We ran PBEsol on MgTiN2 (space group I-42d) and found that its Hill-averaged shear modulus GH is 59.04 GPa, its VRH Young's modulus is 156.2 GPa, its second-order elastic constant C11 is 203.1 GPa, its second-order elastic constant C12 is 111.5 GPa and its second-order elastic constant C13 is 127.1 GPa.
We ran SOGGA on MnCo2Al5 (space group I4/mmm) and found that its cell volume per atom is 12.7 A^3/atom.